First-principles data

We ran HSE06 hybrid DFT on Rb2NaRhBr6 (P-3m1) and found that its cell length a is 7.513 angstrom, its c-axis lattice parameter is 7.116 angstrom, its crystal density is 3.706 g/cm^3, its average nearest-neighbor distance is 2.749 angstrom and its shortest nearest-neighbor distance is 2.499 angstrom. When substitutional Cu on the Au site (next to 11 Au and 1 Ir) in IrAu8 (I4/mmm) (4.17% Cu) is calculated with r2SCAN meta-GGA, the cell length a is 8.610 angstrom, the c-axis lattice parameter is 4.110 angstrom, the average bond length at the dopant site (12 nearest neighbors) is 2.852 angstrom and the relative change in volume per atom is -1.060 %. When substitutional Ti on the Zr site in YZr2Ga9 (P4/mmm) (1 in 4) is calculated with r2SCAN meta-GGA, the cell length a is 4.112 angstrom, the c-axis lattice parameter is 12.40 angstrom, the average bond length at the dopant site (12 nearest neighbors) is 2.856 angstrom and the relative change in volume per atom is -1.421 %. We ran HSE06 hybrid DFT on CsRb4F5 (C2/m) and found that its cell length a is 13.53 angstrom, its b-axis length is 4.075 angstrom, its c-axis lattice parameter is 10.00 angstrom, its crystal density is 3.945 g/cm^3, its average nearest-neighbor distance is 2.828 angstrom and its lattice parameter β (conventional cell) is 119.5 °. We ran HSE06 hybrid DFT on AsNbO4 (P2_1) and found that its cell length a is 5.782 angstrom, its b-axis length is 5.534 angstrom and its c-axis lattice parameter is 7.011 angstrom. When Cu substituting for Mg (site 2 of 2) in Mg3CdZn2O6 (P-4m2) (1 in 12) is calculated with r2SCAN meta-GGA, the cell length a is 3.299 angstrom, the c-axis lattice parameter is 13.74 angstrom, the average bond length at the dopant site (4 nearest neighbors) is 1.985 angstrom and the relative change in volume per atom is -0.206 %. When substitutional As on the P site (6-fold site) in In2PSb (P-1) (1 in 9) is calculated with GGA-PBEsol, the cell length a is 3.999 angstrom, the b-axis length is 7.706 angstrom, the c-axis lattice parameter is 10.43 angstrom, the average bond length at the dopant site (6 nearest neighbors) is 2.821 angstrom and the relative change in volume per atom is 0.672 %. We ran r2SCAN meta-GGA on CaIn2Ga2 (I4/mmm) and found that its cell length a is 4.589 angstrom, its c-axis lattice parameter is 11.24 angstrom, its crystal density is 5.738 g/cm^3, its average nearest-neighbor distance is 2.782 angstrom and its shortest nearest-neighbor distance is 2.426 angstrom. We ran r2SCAN meta-GGA on GeO2 (I-42d) and found that its cell length a is 5.049 angstrom and its c-axis lattice parameter is 7.529 angstrom. We ran r2SCAN meta-GGA on substitutional P on the N site (site 1 of 2) in In3N2As (P3m1) (1 in 8) and found that its cell length a is 3.804 angstrom, its c-axis lattice parameter is 9.625 angstrom, its average bond length at the dopant site (4 nearest neighbors) is 2.512 angstrom and its relative change in volume per atom is 4.297 %. We ran r2SCAN meta-GGA on UMoN4 (P4/mmm) and found that its cell length a is 3.599 angstrom, its c-axis lattice parameter is 5.057 angstrom, its crystal density is 9.886 g/cm^3, its average nearest-neighbor distance is 2.177 angstrom and its average nearest-neighbor distance around Mo (CN = 8) is 2.166 angstrom. We ran r2SCAN meta-GGA on substitutional Hf on the Ti site (site 1 of 3) in TaTi5C4Si2 (P-3m1) (1 in 20) and found that its cell length a is 3.090 angstrom, its c-axis lattice parameter is 17.80 angstrom, its average bond length at the dopant site (3 nearest neighbors) is 2.196 angstrom and its relative change in volume per atom is 0.877 %. When Mg9LaY2 (R-3m) is calculated with r2SCAN meta-GGA, the cell length a is 6.074 angstrom and the c-axis lattice parameter is 29.48 angstrom. When substitutional S on the Br site (site 1 of 3) in NaGaBr4 (Pnma) (1 in 16) is calculated with HSE06 hybrid DFT, the cell length a is 14.04 angstrom, the b-axis length is 7.649 angstrom, the c-axis lattice parameter is 7.762 angstrom, the average distance from the dopant site to its nearest neighbor is 2.236 angstrom and the relative change in volume per atom is -0.848 %. We ran r2SCAN meta-GGA on substitutional Ge on the Si site (site 3 of 3) in Ca2PtPd3Si4 (C222) (1 in 12) and found that its cell length a is 5.845 angstrom, its b-axis length is 5.886 angstrom, its c-axis lattice parameter is 10.17 angstrom, its average bond length at the dopant site (5 nearest neighbors) is 2.549 angstrom and its relative change in volume per atom is 0.641 %. We ran r2SCAN meta-GGA on substitutional Cu on the Zn site in lithium niobate-type ZnGeO3 (1 in 8) and found that its cell length a is 5.024 angstrom, its c-axis lattice parameter is 13.08 angstrom, its average bond length at the dopant site (3 nearest neighbors) is 2.011 angstrom and its relative change in volume per atom is 0.024 %.